DFT results

We ran r2SCAN+rVV10 on the antipolar Pbca phase of ZrO2 with Pr substituted on 6.25% of the cation sites and 1.56% of the O sites vacant for charge compensation (stress-free, one quasi-random Zr30Pr2O63 cell) and found that its mean Bader charge of Pr is 2.21 e, its mean Bader charge of Zr is 2.68 e and its mean Bader charge of O is -1.35 e.